Simulation summary

When Fe2Co2NiPt3 [Fmmm] is calculated with DFT-PBEsol, the energy of mixing from FeCoNi2 and FeCoPt2 in the P4/mmm structure is 7.500 meV/atom, the Poisson's ratio (Hill average) is 0.284, the longitudinal speed of sound in a polycrystal is 5.261 km/s, the transverse speed of sound in a polycrystal is 2.889 km/s and the elastic Debye temperature is 411.7 K.

We ran DFT (r2SCAN) on AgCuAl2O4 [P-6m2] (-1.2% biaxial strain in the (0001) plane) and found that its energy relative to the unstrained cell is 3.709 meV/atom and its mean in-plane stress, positive in tension is -4.862 GPa.

When CrB3 [R-3m] is calculated with DFT (r2SCAN) (remark: without LO-TO splitting), the highest zone-center phonon is 1012 cm-1.

When GaIn2B2As5 [Cm] is calculated with DFT (r2SCAN), the mean distance from B to its 4 nearest neighbours is 2.195 Å and the mean distance from In to its 4 nearest neighbours is 2.574 Å.